Computed values

At the r2SCAN+rVV10 on r2SCAN geometries level, an Ga atom dissolved interstitially in amorphous WO3 (charge state +3, E_F at midgap, averaged over the lowest-energy site of each cell) (remark: not checked against measurements; a learned potential made the glass; the glass settled further in some cells) shows a solution energy referenced to bulk Ga of -5.07 eV and an E_sol (ref. free Ga atom) of -8.10 eV.

According to RPBE on r2SCAN geometries, the Ga_{Zr} defect in ZrN [Fm-3m, no. 225] (remark: not checked against measurements) has a heat of solution of gallium (references: bulk Ga and bulk Zr) of 4.36 eV.

At the optB86b-vdW on r2SCAN geometries level, the Sc_{Nb} defect in Nb4N3 [I4/mmm, no. 139] (lowest-energy inequivalent site) (remark: not checked against measurements) shows a heat of solution of scandium (references: bulk Sc and bulk Nb) of -1.61 eV.

According to RPBE on r2SCAN geometries, In on Al's site in TiAlN2 [I41/amd] (an ordered alloy) (remark: not checked against measurements) has a heat of solution of indium (references: bulk In and bulk Al) of 4.57 eV.

At the r²SCAN level, an Ge atom dissolved interstitially in amorphous ZrO2 (charge state +3, E_F at midgap, averaged over the lowest-energy site of each cell) (remark: not checked against measurements; a learned potential made the glass; charge or spin leaves the guest in some cells) shows a solution energy referenced to bulk Ge of 0.76 eV and an E_sol (ref. free Ge atom) of -3.12 eV.

According to PBEsol on r2SCAN geometries, the Ca_{Ni} defect in NiAl [Pm-3m, no. 221] (remark: not checked against measurements; may not be converged with the cell's size) has a heat of solution of calcium (references: bulk Ca and bulk Ni) of 3.92 eV.

According to PBEsol on r2SCAN geometries, the Cd_{V} defect in VN [P-6m2, no. 187] (remark: not checked against measurements; a structure wasn't relaxed in its final electronic state) has a heat of solution of cadmium (references: bulk Cd and bulk V) of 7.04 eV.

At the RPBE on r2SCAN geometries level, the Sn_{Ta} defect in TaB2 [P6/mmm, no. 191] (remark: not checked against measurements) shows a heat of solution of tin (references: bulk Sn and bulk Ta) of 6.48 eV.

At the PBEsol on r2SCAN geometries level, the Ti_{W} defect in W [Pm-3n, no. 223] (lowest-energy inequivalent site) (remark: not checked against measurements) shows a solution energy of Ti relative to bulk Ti of -0.44 eV.

According to r²SCAN, the Pd_{Ta} defect in TaC [Fm-3m, no. 225] (chemical potentials bounded by the elemental phases or spontaneous vacancy formation, competing compounds not considered) (remark: not checked against measurements) has a solution energy of Pd under Ta-rich conditions, relative to bulk Pd of 3.84 eV and a solution energy of Pd under C-rich conditions, relative to bulk Pd of 3.21 eV.

At the RPBE on r2SCAN geometries level, the Be_{Ta} defect in Ta4N3 [I4/mmm, no. 139] (defect rock-salt structure with ordered vacancies, lowest of the crystallographically distinct sites) (remark: not checked against measurements) shows a heat of solution of beryllium (references: bulk Be and bulk Ta) of 1.08 eV.

According to RPBE on r2SCAN geometries, Ga on Hf's site in HfC [Fm-3m] (remark: not checked against measurements) has a heat of solution of gallium (references: bulk Ga and bulk Hf) of 5.71 eV.

At the PBEsol on r2SCAN geometries level, the Re_{Ta} defect in Ta4N5 [I4/m, no. 87] (chemical potentials bounded by the elemental phases or spontaneous vacancy formation, competing compounds not considered) (remark: not checked against measurements) shows a solution energy of Re under Ta-rich conditions, relative to bulk Re of 3.41 eV and a solution energy of Re under N-rich conditions, relative to bulk Re of 0.57 eV.

According to PBEsol on r2SCAN geometries, an extra Ca atom in hydrogenated amorphous silicon carbonitride (SiCN:H) with 21% H (charge 0, mean over cells' lowest sites) (remark: not checked against measurements; the glass is a bond-switching model; the guest binds to a flaw of the glass in some cells; the glass settled further in some cells; this method may prefer other sites) has a solution energy referenced to bulk Ca of -2.83 eV and an E_sol (ref. free Ca atom) of -4.94 eV.

At the PBEsol on r2SCAN geometries level, the Ti_{Ta} defect in Ta2AlC [P6_3/mmc, no. 194] (remark: not checked against measurements) shows a heat of solution of titanium (references: bulk Ti and bulk Ta) of -0.67 eV.

At the PBEsol on r2SCAN geometries level, an Nb atom dissolved interstitially in amorphous Si3N4 (charge state +1, E_F at midgap, averaged over the lowest-energy site of each cell) (remark: not checked against measurements; a learned potential made the glass; the guest binds to a flaw of the glass in some cells; this method may prefer other sites) shows a solution energy referenced to bulk Nb of 1.20 eV and an E_sol (ref. free Nb atom) of -6.50 eV.

According to PBEsol on r2SCAN geometries, the Sc_{Si} defect in Ni2Si [Pnma, no. 62] (remark: not checked against measurements) has a heat of solution of scandium (references: bulk Sc and bulk Si) of 0.80 eV.

At the RPBE on rescaled r2SCAN geometries level, P trapped at a vacancy in Pt [Fm-3m] (P next to 8 Pt, including the vacancy's formation, P taken from PH3 with release of H2) (remark: not checked against measurements; run without spin, though r2SCAN would give the crystal moments) shows an E_sol (no ZPE) of 0.10 eV and an energy of solution corrected for zero-point vibrations using r2SCAN frequencies of -0.09 eV.

According to r²SCAN, an extra Ti atom in amorphous LaAlO3 (charge +4, Fermi level at mid-gap, mean over cells' lowest sites) (remark: not checked against measurements; a learned potential made the glass) has a solution energy referenced to bulk Ti of -3.45 eV and an E_sol (ref. free Ti atom) of -8.10 eV.

At the r²SCAN level, interstitial Ir in a-C:H (36 at.% H) (charge state +1, E_F at midgap, averaged over the lowest-energy site of each cell) (remark: not checked against measurements; the glass is a bond-switching model; charge or spin leaves the guest in some cells) shows a solution energy referenced to bulk Ir of 3.20 eV and an E_sol (ref. free Ir atom) of -3.90 eV.

According to r²SCAN, S bound to the Ir vacancy in IrO2 [P4_2/mnm, no. 136] (S coordination: 3 O, incl. E_f(V_Ir) vs. elemental Ir, S source: H2S, H2 released) (remark: not checked against measurements) has an E_sol (no ZPE) of 3.18 eV and a dissolution energy including zero-point vibrational energy of 3.12 eV.

At the r²SCAN level, the Li_{i} defect in MoC [P-6m2, no. 187] (remark: not checked against measurements) shows a solution energy of Li relative to bulk Li of 2.38 eV.

At the r2SCAN+rVV10 on r2SCAN geometries level, an interstitial La atom in borosilicate glass with a B:Si ratio of 4:15 (charge state +1, E_F at midgap, averaged over the lowest-energy site of each cell) (remark: not checked against measurements; the glass is a bond-switching model) shows a solution energy referenced to bulk La of -1.58 eV and an E_sol (ref. free La atom) of -5.79 eV.

At the r²SCAN level, Re on Al's site in Ti2AlN [P63/mmc] (remark: not checked against measurements) shows a heat of solution of rhenium (references: bulk Re and bulk Al) of 1.03 eV.

According to RPBE on r2SCAN geometries, interstitial Be in TiTaN2 [I41/amd] (an ordered alloy) (remark: not checked against measurements) has a solution energy of Be relative to bulk Be of 3.66 eV.

At the PBEsol on r2SCAN geometries level, interstitial Nb in TiB2 [P6/mmm] (remark: not checked against measurements; may not be converged with the cell's size; it pushes an atom of Ti off its site) shows a solution energy of Nb relative to bulk Nb of 11.32 eV.

At the r²SCAN level, the Y_{Ir} defect in IrAl [Pm-3m, no. 221] (remark: not checked against measurements; the ideal crystal is unstable in this method; may not be converged with the cell's size) shows a heat of solution of yttrium (references: bulk Y and bulk Ir) of 3.79 eV.

At the RPBE on r2SCAN geometries level, the Ru_{Sc} defect in ScAl [Pm-3m, no. 221] (remark: not checked against measurements; may not be converged with the cell's size) shows a heat of solution of ruthenium (references: bulk Ru and bulk Sc) of 0.36 eV.

According to r2SCAN+rVV10 on rescaled r2SCAN geometries, the F_{i} defect in Ni2Al3 [P-3m1, no. 164] (most stable site, F next to 2 Al, host Ni displaced off the lattice sites, F taken from HF with release of H2) (remark: not checked against measurements) has an E_sol (no ZPE) of 0.14 eV and an energy of solution corrected for zero-point vibrations using r2SCAN frequencies of 0.08 eV.

At the RPBE on r2SCAN geometries level, an Sb atom dissolved interstitially in amorphous Mo2C (relaxation started from the biggest holes in the network, averaged over sites) (remark: not checked against measurements; a learned potential made the glass) shows a solution energy referenced to bulk Sb of 1.74 eV.

According to PBEsol on r2SCAN geometries, the Ru_{Nb} defect in NbSi2 [P6_222, no. 180] (chemical potentials bounded by the elemental phases or spontaneous vacancy formation, competing compounds not considered) (remark: not checked against measurements) has a solution energy of Ru under Nb-rich conditions, relative to bulk Ru of 0.77 eV and a solution energy of Ru under Si-rich conditions, relative to bulk Ru of -1.20 eV.

According to PBEsol on r2SCAN geometries, the Bi_{C} defect in Mo2C [Pbcn, no. 60] (chemical potentials bounded by the elemental phases or spontaneous vacancy formation, competing compounds not considered) (remark: not checked against measurements) has a solution energy of Bi under Mo-rich conditions, relative to bulk Bi of 8.35 eV and a solution energy of Bi under C-rich conditions, relative to bulk Bi of 8.95 eV.